When the (001) surface of LaY2TaO7 (Cmcm) (ending in Y2O3 over 2 O, from the bulk band edges) is calculated with DFT (r2SCAN), the EA is 0.99 eV.
We ran hybrid DFT (HSE06) on the (010) surface of CaCu2O4 (Pmna) (ending in half a plane of O over Cu, from the bulk band edges) and found that its EA is 7.23 eV.
We ran hybrid DFT (HSE06) on the orthorhombic Ba1 F6 Te1 (100) surface (Fdd2) (top layer F, then F and Ba, from the bulk band edges) and found that its EA is 1.53 eV.
We ran r²SCAN+rVV10 on the (102) surface of L-SbOF (Pnma) (ending in Sb over F, O (out of OF), half a plane of Sb and OF, from the bulk band edges) and found that its EA is 1.82 eV.
When the trigonal indium molybdenum oxide InMoO4 (01-12) surface (P-3m1) (top layer 2 O, then O, from the bulk band edges) is calculated with hybrid DFT (HSE06), the EA is 3.26 eV.
When the (100) surface of monoclinic Ba2P2S6 (barium hexathiohypodiphosphate) (P2_1/c) (top layer S, then S and Ba, from the bulk band edges) is calculated with hybrid DFT (HSE06), the EA is 1.95 eV.
When the triclinic Ag2 Cu1 N4 O12 (100) surface (P-1) (top layer a half-occupied layer of O, then NO (out of NO3) and O, from the bulk band edges) is calculated with DFT (r2SCAN), the EA is 5.93 eV.
When the orthorhombic Ag1 Ba1 La1 S1 Te2 (011) surface (Cmcm) (top layer Ag, then Te, from the bulk band edges) is calculated with r²SCAN+rVV10, the EA is 4.05 eV.
We ran DFT (r2SCAN) on the tetragonal copper magnesium indium sulfide CuMg2InS4 (110) surface (I-42m) (top layer CuInS2, then S, from the bulk band edges) and found that its EA is 4.14 eV.
When the rhombohedral In1 Ni2 O6 Sb1 (11-20) surface (R3) (top layer O, then O and O, from the bulk band edges) is calculated with r²SCAN+U, the EA is 5.72 eV.
We ran hybrid DFT (HSE06) on the (110) surface of K2NiF4-type Ca2GeO4 (I4/mmm) (ending in half a plane of O over Ca2GeO2, from the bulk band edges) and found that its EA is 2.16 eV.
We ran hybrid DFT (HSE06) on the rhombohedral ordered Mg0.5Cd0.5O (10-17) surface (R-3m) (top layer a half-occupied layer of Cd, then O, from the bulk band edges) and found that its EA is 2.46 eV.